DFT results

crystal & space group & theory & E$_f$ [eV atom⁻¹] \\
\hline
ordered Ga$_{0.6}$In$_{0.4}$Sb & R3m, No. 160 & PET-OMAD-S (machine-learned potential) & -0.09 \\